Computed values

crystal, theory, remark, ε(0)
amorphous Hf48La47Zr5 oxide, r2SCAN meta-GGA, a learned potential made the glass, 22.4
"a-Zr–Hf–Al–Si–O–N (23.8 at.% Zr, 5.9 at.% Hf, 4.5 at.% Al, 3 at.% Si, 44.6 at.% O and 18.2 at.% N)", r2SCAN meta-GGA, a learned potential made the glass, 23.4
"a-Ta–Te–O (3.3 at.% Ta, 29.5 at.% Te and 67.2 at.% O)", r2SCAN meta-GGA, a learned potential made the glass, 26.0
amorphous Sn54In17Zn17Ga12 oxide, r2SCAN meta-GGA, a learned potential made the glass, 15.9
amorphous Si83Mg17 oxynitride with 50% N, r2SCAN meta-GGA, a learned potential made the glass, 7.05
amorphous Sn37Al30Ga20Zn13 oxide, r2SCAN meta-GGA, a learned potential made the glass, 13.7
"a-Si–Zn–O (28.6 at.% Si, 7.1 at.% Zn and 64.3 at.% O)", r2SCAN meta-GGA, a learned potential made the glass, 4.96
a-GeSiTe (atomic ratio Ge:Si:Te = 47:17:36), r2SCAN meta-GGA, a learned potential made the glass, 23.5
"a-Si–Al–O (21.7 at.% Si, 13.9 at.% Al and 64.3 at.% O)", r2SCAN meta-GGA, a learned potential made the glass, 5.02
amorphous Zr36Hf26Al23Y15 oxide, r2SCAN meta-GGA, a learned potential made the glass, 17.0
amorphous Ti52Si48 oxide, r2SCAN meta-GGA, a learned potential made the glass, 10.0
"a-Si:H (70 at.% Si and 30 at.% H, 1.919 g/cc)", r2SCAN meta-GGA, a learned potential made the glass, 10.8
amorphous Sn68In21Al11 oxide, r2SCAN meta-GGA, a learned potential made the glass, 14.7
amorphous Ba50Hf50 oxide, r2SCAN meta-GGA, a learned potential made the glass, 15.2
"a-Hf–Ta–Al–O (21.2 at.% Hf, 9.3 at.% Ta, 1.6 at.% Al and 67.9 at.% O)", r2SCAN meta-GGA, a learned potential made the glass, 18.2
"a-Al–Si–O–N (23.5 at.% Al, 15 at.% Si, 54.1 at.% O and 7.4 at.% N)", r2SCAN meta-GGA, a learned potential made the glass, 7.38